{"compound": "wurtzite ZnO", "system": "Sb dopant on a Zn site, direction-averaged, q = +3, n_def = 1e20 cm⁻³, carrier-phonon scattering not included", "method": "HSE06 (partly with r²SCAN force constants) + T-matrix and Boltzmann transport", "remark": "the same calculation in r2SCAN missed its lab check on dopants that give free carriers; the defect's scattering is probably a little low; the change in the bonds probably reaches beyond the atoms calculated", "κ_lat at 300 K with the defect modeled as a pure force-constant perturbation [W m-1 K-1]": 29.6}
{"compound": "TiRhSi", "space_group": "Pnma, #62", "system": "r2SCAN-optimized geometry with lattice parameters b < a < c", "method": "HSE06 hybrid DFT", "areal ballistic conductance for transport normal to the (111) plane [×10¹⁵ S/m²]": 0.485}
{"compound": "pristine W(110)", "system": "reaction HfCp(NMe2)3 → C11H22HfN3* + H* (by C-H scission; HfCp(NMe2)3 = (cyclopentadienyl)tris(dimethylamido)hafnium) at a full inhibitor layer of acetic acid (bound by AcOH → C2H3O2* + ½ H2; 7.4 per nm²), less one molecule per cell,, 1.48 nm² supercell", "method": "rev-vdW-DF2//r²SCAN+rVV10", "remark": "not checked against measurements", "ETS relative to the separated reactants [eV]": 2.15, "barrier height measured from the adsorbed state [eV]": 2.58, "shift of the transition-state energy by the inhibitor, inhibited less uninhibited surface, each at its best site [eV]": 4.82}
{"compound": "La,Ti-codoped t-ZrO₂ (P42/nmc) with 6.25% La and 3.12% Ti on the cation sublattice and 1.56% of O sites vacant for charge compensation", "system": "no applied stress, one SQS realization with cell contents Zr₂₉La₂TiO₆₃", "method": "r2SCAN meta-GGA", "remark": "the same calculation in r2SCAN+rVV10 missed its lab check; the tetragonal cell is distorted, and is tetragonal only on average", "mean static dielectric constant at fixed strain": 43.3, "smallest principal component of the clamped static dielectric tensor": 22.8, "middle principal static relative permittivity at fixed strain": 49.6, "highest principal static k value at fixed strain": 57.5}